Computed values

theta-TaN, C interstitial, in the most stable geometry along its diffusion pathway
functional: RPBE
remark: a rival form or path lies close; a doubtful electronic state; not checked against measurements
relaxation volume: 13.2 Å3

ruthenium at the Σ5 [001](210) symmetrical tilt grain boundary in fcc rhodium, taking the place of rhodium atoms, 6.19 solute atoms per square nanometre
functional: LAK + Landauer transport
remark: the same calculation in r2SCAN missed its lab check on pure metals' clean boundaries; may not be converged
Δγ_GB (specific resistance change from the clean GB): 0.128 fΩ m²
specific resistance: 0.430 fΩ m²
mean reflection coefficient for electrons: 50.5 %
Landauer–Büttiker conductance per unit area: 1.175 ×10¹⁵ S/m²

reaction SiCH3* + H* → CH4* + Si* on Si-terminated MnP-type RhSi(011) (axes b < a < c)
functional: r2SCAN+rVV10//rev-vdW-DF2
remark: the same calculation in rev-vdW-DF2 missed its lab check
activation barrier from reactants adsorbed at infinite separation: 1.91 eV

AlSb in F-43m, 1/2[1-10](110) slip
functional: LDA on r2SCAN geometries
remark: not checked against measurements
unstable stacking energy, atoms relaxed laterally as well as along the fault normal: 912 mJ/m²

bare monoclinic HfO2(001), ordered monolayer of the phosphonic acid C11H25O3P (R-PO(OH)2 → RPO3H* + H*, R = undecyl, H* on a surface anion), 3.79 molecules per nm², 1 per cell
functional: BEEF-vdW on rev-vdW-DF2 geometries
remark: this kind of calculation missed its lab check; such changes were mostly too negative; includes a rearrangement of the surface
vacuum level shift ΔE_vac on coating, excluding band bending: -1.43 eV

cubic BAs in F-43m, H migration by the interstitial mechanism, path: the lowest for long-range travel, charge +1
functional: DFT (r2SCAN)
remark: not checked against measurements
minimum eigenvalue of ΔP_ij = P_ij(saddle) − ⟨P_ij(ground state)⟩, averaged over orientations, P being the elastic dipole tensor (positive for expansion): -5.0 eV
middle principal value of the elastic dipole difference between the transition state and the orientational average of the ground state, positive for expansion: -2.7 eV
ΔP_max, largest principal elastic dipole of the transition state after subtracting the orientation-averaged ground-state dipole (positive for dilatation of the crystal): -1.8 eV

α-quartz SiO2 in P3221, N-for-O substitution neighboring a Mg-for-Si substitution, charge 0, spin 1/2, about C1 symmetry, nucleus: Si with 3 O at 1.59 to 1.62 Å and 1 N at 1.79 Å, 1.79 Å from the atom with the most spin
functional: hybrid DFT (HSE06)
site spin magnetisation (Voronoi-cell integration): 0.012 electrons
spin-up minus spin-down s occupation in the atom's PAW sphere: -0.004 electrons
p-orbital spin population in the atom's PAW sphere: -0.003 electrons
N_d↑ − N_d↓ in the atom's PAW sphere: 0.006 electrons

HCOOH(a) → COOH(a) + H(a) on the Mo(110) surface with a preadsorbed fluorine density of 7.1 atoms/nm², slab area 1.12 × 10⁻¹⁴ cm² per cell
functional: harmonic transition-state theory on RPBE//rev-vdW-DF2
remark: the barrier may be too high, as the path starts above the reactants' lowest state; the layer rearranges into a higher form than its reference, and a lower one may exist; any barrier to entering the layer is left out
base-10 logarithm of the reaction probability per incident gas molecule at 300 °C, if not blocked by the layer: -7.6

the gas-phase reaction InH2(NHMe) → InH3 + HN=CH2
functional: transition-state theory on CCSD(T)//PBE0-D3(BJ)
remark: not checked against measurements
decadic logarithm of k∞ in s⁻¹ at a temperature of 200 °C: -3.4
decadic logarithm of k∞ in s⁻¹ at a temperature of 300 °C: -0.5
decadic logarithm of k∞ in s⁻¹ at a temperature of 400 °C: 1.5

face-centered cubic Ir, substitutional Mg
functional: DFT (PBEsol)
remark: this method missed its lab check
diagonal component of the isotropic elastic dipole tensor, P_11 = P_22 = P_33 (positive for lattice expansion): 1.7 eV

wet-etch step in which H3PO4 in water breaks the Si-N bond of the SiCN cluster model Si(NH2)3-N(CH3)SiH3, 1 M etchant, 3 more waters treated explicitly, associative channel
functional: ωB97M-V/SMD//B3LYP-D4
remark: this method missed its lab check
IM3 adduct electronic energy (vs. free reactants): -147.4 kJ mol⁻¹
electronic energy of the fourth transition state (Si–N bond breaking) with respect to the isolated reactants: -110.6 kJ mol⁻¹
electronic energy of the product complex relative to the isolated reactants: -129.2 kJ mol⁻¹

β-Si3N4(0001) with 6.0 F and 6.0 NH per nm², surface Si atom (bonded to 3 N, and to C of the adsorbate; 1.2 Å below the adsorbate-free surface's top heavy atom) beside reacted AlMe3 (split into C2H6AlF (with F from the slab, with no bond to the surface) and CH3 (on Si)), θ = 0.67 nm⁻²
functional: HSE06 ΔSCF on r2SCAN+rVV10 geometries
remark: its lab check passed, but had no case like this; other products may be lower
silicon 2p3/2 ionisation energy referred to the adsorbate-free surface's vacuum level after calibration against a single measured line: 106.69 eV
E_B(Si 2p3/2) − E_B(substrate Si 2p3/2): -0.17 eV